DFT results

## O-on-C substitutional center near the interface of SiO2 with the polar basal planes of 4H-SiC, in 4H-SiC at a depth of 0.5 Å from its Si-face (0001) interface with SiO2 (no. 1), 4 Si in the site's first shell
HISS results
remark: one site in one model; shallow levels aren't counted; its depth differs with its charge
equilibrium charge state for EF = E_VBM of 4H-SiC: 2 e
stable charge q for a Fermi energy at the 4H-SiC conduction-band edge: 0.00 e